Calculated properties

[r²SCAN] Mo5B2P (space group No. 140): heat of formation = -0.4 eV/atom
[HSE06+D3] PdPt2S6 (space group P-1): heat of formation = -0.4 eV/atom
[r²SCAN] MnTc2O8 (space group C2/c): heat of formation = -1.6 eV/atom
[r²SCAN] Cs3NaRuH6 (cesium sodium ruthenium hydride) (space group No. 166): heat of formation = -0.2 eV/atom